{"formula": "TbPO4", "sg": "I41/amd", "xc": "r2SCAN0", "remark": "of the electrons alone, at long wavelengths", "n": 1.71, "birefringence": 0.0895, "measured": "refractive index 1.677 (at 589 nm, in the basal plane)"}
{"formula": "chalcopyrite ZnSnAs2", "sg": "#122", "case": "on the r2SCAN+rVV10 structure", "xc": "r2SCAN+rVV10 with independent particles and HSE06's gap", "remark": "at long wavelengths", "n": 3.52, "birefringence": 0.0283}
{"formula": "aragonite CaCO3", "sg": "#62", "case": "on the r2SCAN structure", "xc": "DFT-PBEsol", "remark": "on the structure from r²SCAN, of the electrons alone, at long wavelengths", "n": 1.71, "birefringence": 0.175, "measured": "refractive index 1.632 (aragonite, at 589 nm, mean of principal indices), size of the birefringence 0.156 (aragonite, at 589 nm)"}
{"formula": "hexagonal InN", "xc": "HSEsol", "remark": "of the electrons alone, at long wavelengths", "n": 2.67, "birefringence": 0.0348, "measured": "refractive index 2.9 (infrared)"}